crystal, functional, remark, upper-limit estimate of log10(k∞ / s⁻¹) at T = 200 °C, upper-limit estimate of log10(k∞ / s⁻¹) at T = 300 °C, upper-limit estimate of log10(k∞ / s⁻¹) at T = 400 °C
gas-phase reaction MnBr(CO)5 → Mn(CO)5 + Br, a collision-limit estimate on PBE0-D3(BJ), not checked against measurements, -11.1, -6.2, -2.8